- Ti2GaN [No. 194], Bi substitutional on Ti, 1/16 substitution: HSE density of states within about 0.4 eV of the Fermi level 0.341 states/eV per atom
- Pd4AuCu [No. 123], (101) face, film thickness 10.7 Å: WC theoretical band gap 0.00 eV
- Co3PtNi2, (001) slab, around 10 angstroms thick, outermost cobalt swapped out for ruthenium: HISS theoretical band gap 0.00 eV
- orthorhombic Pd2Sn, (010) face, film thickness 6.5 Å: GGA-PBEsol work function 4.65 eV